Computed values

Compound & Symmetry & System & Method & Remark & Result \\
\hline
LiLa3SnTe3 & P2_1/m, monoclinic & - & r²SCAN+rVV10 & - & density 5.76 g/cm³; energy above competing phases 46 meV/atom; cohesive energy 4.66 eV/atom; states at Fermi level 0.05 per eV per atom \\
Zr2FeAl3 & R-3m & - & DFT-r2SCAN & - & mean energy of a set of vacancies 2.21 eV \\
CaBiO(PO4) & P21/c & - & DFT-r2SCAN & - & net magnetic moment 0.00 μB/atom \\
Ag12RuO4(PO4)3 & F23, cubic & - & DFT-HSE06 & - & computed band gap 0.82 eV \\
(011)-oriented BeAl2SiO6 surface & Pmna, orthorhombic & - & DFT-r2SCAN & - & surface energy 1.73 J/m2 \\
rhombohedral C60 polymer (carbon) & R-3m, rhombohedral & - & r²SCAN+rVV10 & - & net magnetic moment 0.00 μB/atom \\
Sc3RuBr4 & I4/m & (130) surface & r²SCAN+rVV10 & - & surface energy 0.16 J/m2 \\
TlGaO3 & Pnma, orthorhombic & - & DFT-HSE06 & - & computed least direct gap 1.68 eV; computed band gap with spin-orbit coupling 1.68 eV \\
Y3Ta7O22 & P321, trigonal & - & DFT-HSE06 & without LO-TO splitting & highest zone-center phonon frequency 912 cm-1 \\
LaNiO3 & P6_3/mmc, hexagonal & - & DFT-r2SCAN & - & formation energy -2.42 eV/atom \\
Cu2Se3 & C2 & - & r²SCAN+rVV10 & - & volume 19.3 Å³/atom \\
(0001)-oriented Mg2RhCu3 surface & R-3m, rhombohedral & - & DFT-r2SCAN & on the Mg side of (0001), C next to Mg and Rh, H to Rh & energy of CH4's fragments side by side in r2SCAN 0.15 eV \\
(11-2)-oriented Fe5SiN6 surface & C2, monoclinic & - & DFT-r2SCAN & - & surface energy 1.50 J/m2 \\
Zr3SiO8 & I-42m & - & DFT-r2SCAN & - & net magnetic moment 0.00 μB/atom \\
SrAu2SnSe4 & C222_1, orthorhombic & - & DFT-r2SCAN & - & net magnetic moment 0.00 μB/atom \\
AlSe2 & P-3m1, trigonal & - & r²SCAN+rVV10 & - & density 4.92 g/cm³; energy above competing phases 214 meV/atom; cohesive energy 3.66 eV/atom; states at Fermi level 0.61 per eV per atom \\